We ran r²SCAN+rVV10 on the reaction La-O + HBr → La-Br + H-O of one molecule with one La-O bond in amorphous La2O3 (at one 2.46 Å bond picked as typical, with the attacked La bonded to 7 O, and the leaving O to 4 La at angles of 104°, 106° and 135° to the bond, in the product) (remark: a learned potential made the glass; other bonds change too; the molecule falls apart with no barrier; the attacked bond doesn't fully break) and found that its separation between the La under attack and the departing O is 2.58 angstrom, its distance from the molecule-derived Br to the attacked La site is 3.42 angstrom, its separation of the migrating hydrogen from the molecule-derived bromine is 2.68 angstrom and its separation between the departing oxygen and the hydrogen being transferred is 0.97 angstrom.